Relaxed structures from a DFT study of a free-standing (101) film of 4 cation layers cut from rutile (P42/mnm) GeO2; bare

They can include metastable forms, forms that only their symmetry keeps from distorting, and reference structures, such as a clean host or a free molecule. Many lattices were held, and may come from another functional. Learned potentials proposed many of the starting structures, and made any amorphous part.

A film (8 Ge and 16 O atoms), relaxed in r2SCAN+rVV10:
24
Lattice="4.4042 0 0 0 5.2593 0 0 0 23.3" pbc="T T F"
O 3.28 1.544 6.995
O 3.422 4.186 7.077
Ge 2.778 0.226 8.061
Ge 2.805 2.875 8.053
O 1.54 4.18 8.715
O 1.77 1.57 8.933
O 3.827 2.825 9.626
O 3.731 0.209 9.666
Ge 0.524 4.128 10.338
Ge 2.7 1.545 10.553
O 1.457 0.305 11.202
O 1.72 2.97 11.268
O 3.923 4.305 12.033
O 3.659 1.71 12.099
Ge 0.498 0.471 12.748
Ge 2.727 3.148 12.962
O 1.53 1.806 13.635
O 1.625 4.449 13.674
O 3.972 0.444 14.368
O 3.742 3.094 14.585
Ge 0.576 1.787 15.24
Ge 0.603 4.397 15.247
O 1.22 3.087 16.224
O 1.079 0.469 16.305
